Calculated properties

Rh12ZnB6 (Im-3)
functional: r2SCAN
bulk modulus B0: 233 GPa

Mg2PtGa2 (C2/m)
functional: r2SCAN
bulk modulus B0: 79 GPa

sodium tetrachloropalladate (P4/ncc)
functional: r2SCAN
bulk modulus B0: 19 GPa

Sr2ZnS3 (Pnma)
functional: r2SCAN
bulk modulus B0: 52 GPa